The reaction MoO2Cl2 → MoO2Cl* + Cl* at a full inhibitor layer of 1,3-diisopropylimidazol-2-ylidene (bound by IiPr → C9H15N2* + ½ H2; 1.7 per nm²) on pristine TiN(100) (A = 1.78 nm² per cell) was studied in r²SCAN+rVV10 (remark: not checked against measurements; from a constrained structure, not a true saddle; its electronic state is in doubt), where its ΔETS (vs. separated reactants) equals -3.45 eV, its activation energy Ea referenced to the adsorbed state equals 0.55 eV and its ΔETS, inhibited minus uninhibited surface, each at its best site equals 0.50 eV.